triclinic Na2LiCoO4 (P-1, no. 2)
functional: DFT-r2SCAN
crystal density: 3.77 g/cm^3
ΔE vs. competing phases: 46 meV/atom
cohesive energy: 3.95 eV/atom

tetragonal Li3Mn2Fe3O8 (P-42m, no. 111)
functional: DFT-r2SCAN
net magnetic moment μ: 0.22 μB/atom